Calculated properties

| formula | case | method | remark | closest-contact distance between adsorbate F and surface F atoms not bonded to each other [Å] | largest Δr(F–F) upon adsorption [Å] |
|---|---|---|---|---|---|
| F2 adsorbed on fluorinated α-Al2O3(0001), with 15.3 bridging F per nm² | coverage 0.73 per nm², intact | r2SCAN+rVV10 | - | 2.83 | 0.000 |
| F2 adsorbed on β-Si3N4(0001) with 6.0 F and 6.0 NH per nm² | coverage 0.67 per nm², intact | r2SCAN+rVV10 | at best metastable, as a reacted form is lower in r2SCAN+rVV10 | 2.55 | 0.005 |